Simulation summary

HSE06 predicts that VTiAs2 [Pmc21] has a calculated band gap of 0.00 eV. As measured, unstrained SrO (NaCl type, Fm-3m) has a band gap of 6.0 eV (approximate). optB86b-vdW gives B1 strontium oxide (+3% (110) biaxial strain) a calculated band gap of 3.17 eV.